Experimentally, Pt (Fm-3m) has a work function of 5.32 eV (Richardson plot, thermionic emission). Calculations on a Pt(001) slab [Fm-3m] (4.0 Å film) with PBE yield an electron work function of 5.8 eV.